Calculated properties

Within PBEsol, Rb2VNbO6 [Fm-3m] is found to have an E_form of -2.33 eV atom⁻¹.

A 2D sheet of Sn₂TiS₆ was studied in PBE, where its E_form equals -0.64 eV atom⁻¹.

Within LAK, Al₆TaTi [Cmmm] (remark: doubtful: it includes the strain energy of another functional's geometry) is found to have an E_form of -0.40 eV atom⁻¹.

Within PBE, Al₂V₃Ti₃C₄ [P3m1] (remark: doubtful: it includes the strain energy of another functional's geometry) is found to have an E_form of -0.69 eV atom⁻¹.

ordered IrPdGe₀.₅Si₀.₅ [P3m1] was studied in PET-OMat-S (machine-learned potential), where its E_form equals -0.33 eV atom⁻¹.

SnIn₂Ag₉ [P-3m1] was studied in RPBE (remark: doubtful: it includes the strain energy of another functional's geometry), where its E_form equals 0.01 eV atom⁻¹.

Within LDA, Mo2Ir [Fm-3m] is found to have an E_form of 0.62 eV atom⁻¹.

Within r2SCAN, Y3CuAg2Mg3 [Amm2] is found to have an E_form of -0.07 eV atom⁻¹.

Within r2SCAN, Nb₅TiN₆ [R32] is found to have an E_form of -1.44 eV atom⁻¹.

Within PBEsol, Pb2ZrSnO6 [P4/mmm] is found to have an E_form of -2.01 eV atom⁻¹.

MgB₁₂C₂ [R-3m] was studied in optB86b-vdW (remark: doubtful: it includes the strain energy of another functional's geometry), where its E_form equals -0.05 eV atom⁻¹.

AgCs₅Se₃ [P-62m] was studied in PET-OMat-S (machine-learned potential), where its E_form equals -0.89 eV atom⁻¹.

WNbO₄ [Cmmm] was studied in PBE (remark: doubtful: it includes the strain energy of another functional's geometry), where its E_form equals -2.17 eV atom⁻¹.

Within LDA, WSnO₅ [I4mm] (remark: doubtful: it includes the strain energy of another functional's geometry) is found to have an E_form of -1.98 eV atom⁻¹.

Al₂Sc₂YN₅ [Immm] was studied in SevenNet-0 (machine-learned potential), where its E_form equals -1.45 eV atom⁻¹.

HfCa₃CAs₂ [P-6m2] was studied in r2SCAN, where its E_form equals -0.65 eV atom⁻¹.